First-principles data

compound, space group, case, functional, remark, result
Cd₂MgSe₃, C2/m, "As_Se center (next to 5 Cd and 1 Mg), 1 in 18", vdW-DF-C09, -, calculated energy gap between occupied and unoccupied states 0.000 eV
HfRe₃S₄Te₄, R3m, -, DFT-r2SCAN, -, unit-cell parameter a 7.046 Å; lattice parameter c 19.41 Å
AgAu₂Ca₄Pd, R3̄m, -, v2-sregTM, -, electronic density of states near the Fermi level (within about 0.4 eV) 0.545 states/eV per atom
Pt2Pd5Al, Pbam, "neutral Pt vacancy, 32-atom cell, from the pure elements", rVV10, doubtful: it includes the strain energy of another functional's geometry, ΔE_f 0.87 eV
β-HNSr, -, "(001) face, 11.1 Å film", DFT-r2SCAN, -, surface energy σ 0.44 J/m^2
HfS₆SnZr, -, "Ti_Sn center in a sheet, 1 in 4", r2SCAN+rVV10, -, VBM depth below vacuum 6.87 eV
Li6AsSb, P-6m2, "neutral F interstitial, 24-atom cell, from the pure elements", DFT-r2SCAN, doubtful: it includes the strain energy of another functional's geometry, ΔE_f -4.25 eV
RuTa₂, I4/mmm, "(001) face, 9.7 Å film", vdW-DF2, doubtful: it includes the strain energy of another functional's geometry, surface energy σ 3.04 J/m^2
Ru3Rh, P-6m2, "Co substituting for Rh (site 2 of 2), 11.1% Co", HISS, -, electronic density of states near the Fermi level (within about 0.4 eV) 0.593 states/eV per atom; spin polarization ratio near the Fermi energy 1.13 %; largest atomic spin magnetic moment 2.463 Bohr magnetons
AuH₂Li, R3̄m, "(112̄0) face, 7.8 Å film", r2SCAN+D3(BJ)-ATM, -, surface energy σ 0.54 J/m^2
V7Mo2, C2/m, -, PET-OMAD-S (machine-learned potential), -, "polycrystalline shear modulus in the Voigt-Reuss-Hill approximation 29.13 GPa; polycrystalline Young's modulus (Hill) 82.99 GPa; polycrystalline Poisson's ratio ν (Hill average) 0.424; speed of sound (longitudinal, polycrystalline) 5.426 km s⁻¹; transverse acoustic velocity v_T in polycrystalline form 1.968 km s⁻¹; Θ_D (elastic) 279.8 K"
Au₂Cu₅Pd₄, C2/m, "(100) face, 6.4 Å film", OFR2, -, vacuum work function 4.76 eV